Computed values

1. wet-etch step in which HBr in water breaks the Ge-Se bond of the GeSe cluster model GeH2(OH)-SeGeH3, 3 further explicit waters, etchant at 1 mol/L, its parts already together, direct path with no adduct: LC-ωPBE-D3(BJ)/SMD//B3LYP-D4 (remark: this method missed its lab check; the vibrations don't confirm a saddle) free-energy barrier from the separated reactants for Ge–Br bond formation and Ge–Se bond cleavage at 25 °C 66.7 kJ/mol